Calculated properties

monoclinic HfO₂ in P2₁/c, Ag interstitial defect (Agᵢ), charge 0, spin 1/2, about C1 symmetry, nucleus: Hf with 7 O at 2.06 to 2.27 Å and 1 Ag at 2.75 Å, 2.75 Å from the atom with the most spin / PBEsol on HSE06 geometries (remark: hardly checked against measurements for such a metal; this charge is never the stable one; the orbital term is left out, and may be large; the isotropic part lacks core polarization) / A_iso(¹⁷⁷Hf) 7.80 MHz / ¹⁷⁷Hf anisotropic hyperfine parameter b (A∥ = a + 2b) 4.10 MHz